[HSE06+D3(BJ)] an S vacancy with added H near the interface of h-BN on monolayer MoS2, 1.5 Å into the monolayer MoS2 from interface 1 (remark: one site in one model; one charge is only metastable; includes a wider rearrangement of the stack; this method missed its lab check): thermodynamic charge transition level ε(-1/-2) relative to the valence band maximum of monolayer MoS2 = 2.60 eV
[r²SCAN+rVV10] O vacancy with added F near the interface of amorphous SiO2 on monolayer MoS2, at a depth of 1.8 Å in amorphous SiO2 from interface 1 (remark: one site in one model; includes a wider rearrangement of the stack; the same calculation in HSE06 missed its lab check): thermodynamic charge transition level ε(+1/0) relative to the valence band maximum of monolayer MoS2 = 1.38 eV